We ran r2SCAN+rVV10 shifted to the HSE06 gap on LuCsSe2 (P6_3/mmc, No. 194) and found that its refractive index at 589 nm (across c) is 2.47 and its refractive index at 589 nm (along c) is 2.40.

We ran r2SCAN+rVV10 shifted to the HSE06 gap on C6H12CuN6O10 (P-1) and found that its refractive index at 589 nm (at 45° from b) is 1.52, its refractive index at 589 nm (at 32° from a) is 1.61 and its refractive index at 589 nm (at 43° from c) is 1.78.

We ran r2SCAN+U+rVV10 shifted to the HSE06 gap on Al2CrCl8 (Pca21) and found that its refractive index at 589 nm (along a) is 1.68, its refractive index at 589 nm (along b) is 1.70 and its refractive index at 589 nm (along c) is 1.67.

When WGaSrO5 (C2/c, No. 15) is calculated with r2SCAN+U shifted to the HSE06 gap, the refractive index at 589 nm (at 3° from c) is 1.32, the refractive index at 589 nm (along b) is 2.07 and the refractive index at 589 nm (nearly perpendicular to the bc plane) is 2.12.

When Gd2CaS2F4 (I4/mmm, No. 139) is calculated with r2SCAN shifted to the HSE06 gap, the refractive index at 589 nm (across c) is 2.27 and the refractive index at 589 nm (along c) is 2.09.

We ran r2SCAN+rVV10 shifted to the HSE06 gap on Mg2SrSb2 (P-3m1, No. 164) and found that its refractive index at 589 nm (across c) is 3.51 and its refractive index at 589 nm (along c) is 3.57.

We ran r2SCAN+rVV10 shifted to the HSE06 gap on C14H10N6O4Zn (Cc, No. 9) and found that its refractive index at 589 nm (at 21° from a) is 1.72, its refractive index at 589 nm (along b) is 1.76 and its refractive index at 589 nm (at 40° from c) is 1.90.

When PuScCa2N4 (P2/m, No. 10) is calculated with r2SCAN shifted to the HSE06 gap, the refractive index at 589 nm (nearly perpendicular to the ab plane) is 2.80, the refractive index at 589 nm (along b) is 3.09 and the refractive index at 589 nm (at 9° from a) is 3.51.

We ran r2SCAN+rVV10 shifted to the HSE06 gap on Na3TbEr2Te6 (C2/m) and found that its refractive index at 589 nm (perpendicular to the ab plane) is 2.72, its refractive index at 589 nm (along b) is 3.02 and its refractive index at 589 nm (along a) is 3.02.

We ran r2SCAN+rVV10 shifted to the HSE06 gap on C3H4N8O4 (P-1, No. 2) and found that its refractive index at 589 nm (at 29° from c) is 1.63, its refractive index at 589 nm (at 36° from b) is 1.74 and its refractive index at 589 nm (at 52° from a) is 1.90.

We ran r2SCAN+rVV10 shifted to the HSE06 gap on Pb3SnBr8 (R-3m) and found that its refractive index at 589 nm (across c) is 2.36 and its refractive index at 589 nm (along c) is 2.26.

When ZnV2O9P2 (Pnma, No. 62) is calculated with r2SCAN+U shifted to the HSE06 gap, the refractive index at 589 nm (along a) is 1.90, the refractive index at 589 nm (along b) is 2.00 and the refractive index at 589 nm (along c) is 1.87.

When USc2K2Te6 (C2/m, No. 12) is calculated with r2SCAN+rVV10 shifted to the HSE06 gap, the refractive index at 589 nm (perpendicular to the ab plane) is 2.55, the refractive index at 589 nm (at 35° from b) is 3.26 and the refractive index at 589 nm (at 35° from a) is 3.29.

When C13H14N2O3 (P-1) is calculated with r2SCAN+rVV10 shifted to the HSE06 gap, the refractive index at 589 nm (at 41° from a) is 1.52, the refractive index at 589 nm (at 32° from c) is 1.85 and the refractive index at 589 nm (at 50° from a) is 2.31.

We ran r2SCAN+U shifted to the HSE06 gap on Mo2MgAg4Te8O24 (P1, No. 1) and found that its refractive index at 589 nm (at 39° from a) is 2.28, its refractive index at 589 nm (at 25° from b) is 2.34 and its refractive index at 589 nm (at 43° from c) is 2.44.

We ran r2SCAN shifted to the HSE06 gap on K2PdBrF3 (Amm2) and found that its refractive index at 589 nm (along a) is 1.63, its refractive index at 589 nm (along b) is 1.71 and its refractive index at 589 nm (along c) is 1.88.

We ran r2SCAN shifted to the HSE06 gap on KTlTcF6 (P-31c) and found that its refractive index at 589 nm (across c) is 1.61 and its refractive index at 589 nm (along c) is 1.59.

We ran r2SCAN+rVV10 shifted to the HSE06 gap on NiCeRbS3 (Cmcm, No. 63) and found that its refractive index at 589 nm (along a) is 3.71, its refractive index at 589 nm (along b) is 2.50 and its refractive index at 589 nm (along c) is 3.22.

We ran r2SCAN shifted to the HSE06 gap on copper(II) gallate (CuGa2O4) (P4_122, No. 91) and found that its refractive index at 589 nm (across c) is 2.04 and its refractive index at 589 nm (along c) is 1.88.

We ran r2SCAN shifted to the HSE06 gap + spin-orbit coupling on Bi2Pb3Se6 (R-3m, No. 166) and found that its refractive index at 589 nm (across c) is 4.98 and its refractive index at 589 nm (along c) is 5.10.

When SnCe2K2Se6 (C2/m, No. 12) is calculated with r2SCAN+rVV10 shifted to the HSE06 gap, the refractive index at 589 nm (nearly perpendicular to the ab plane) is 2.53, the refractive index at 589 nm (along b) is 2.75 and the refractive index at 589 nm (at 4° from a) is 2.80.

When CsH3 (Cmcm) is calculated with r2SCAN shifted to the HSE06 gap, the refractive index at 589 nm (along a) is 1.76, the refractive index at 589 nm (along b) is 1.66 and the refractive index at 589 nm (along c) is 1.63.

When Zn2Ba2Sb2O (P6_3/mmc, No. 194) is calculated with r2SCAN+rVV10 shifted to the HSE06 gap, the refractive index at 589 nm (across c) is 4.24 and the refractive index at 589 nm (along c) is 3.15.

We ran r2SCAN shifted to the HSE06 gap on CuYNa2F8 (P-1, No. 2) and found that its refractive index at 589 nm (at 49° from b) is 1.39, its refractive index at 589 nm (at 40° from a) is 1.58 and its refractive index at 589 nm (at 46° from c) is 1.63.